Calculations on Ca8Mn15CoSb16 [Cm] with r2SCANh yield a net magnetic moment μ of 0.20 μ_B/atom.
Calculations on Be<sub>2</sub>Sn<sub>2</sub>AsP<sub>3</sub>(201) [C2] with DFT (r2SCAN) yield a surface energy γ of 1.02 J m-2.